Computed values

clean Mo(110), surface Mo atom (bonded to 10 Mo, and to C of the adsorbate; level with the adsorbate-free surface's top heavy atom; one of 2 alike) beside the adsorbed product of the step Co(C5H5)(CO)* → Co(C5H5)* + CO* (earlier: CoCp(CO)2 dissociates at its bond to CO), surface coverage 0.89 nm⁻² by r2SCAN on r2SCAN+rVV10 geometries (remark: the product may have lower forms) → Bader charge on Mo in the ground state 0.30 e, Bader charge on Mo in the core-hole state, including the charge of the hole -0.17 e